{"formula": "InGaZnO4 in the amorphous state", "case": "O atom (bonded to 1 Ga and 3 Zn at 1.94 to 2.02 Å), quenched structure 4, no defects", "xc": "HSE06 on r2SCAN geometries", "remark": "such values missed their lab check; a learned potential made the glass", "quadrupole coupling C_Q of ¹⁷O [MHz]": 1.28}